## gas-phase dissociative ionization e⁻ + CF3COMe → CF3⁺ + CH3CO + 2 e⁻, parent molecule: 1,1,1-trifluoroacetone
ωB97M-V//ωB97X-D3(BJ) results
thermochemical reaction threshold ΔE(0 K): 12.56 eV